Computed values

Task: estimate the r²SCAN result for the calcium–palladium anti-site defect pair in PdCaF4 in I4/mcm (charge: 0).
Answer: energy to exchange two nearby atoms 2.03 eV

Q: What does r2SCAN with HSE06 band edges give for the point defect Ni(As) in Ag3AsS4 in Pmn21 (in the growth that favours it most)?
A: The formation energy with Fermi level in mid gap is 1.88 eV.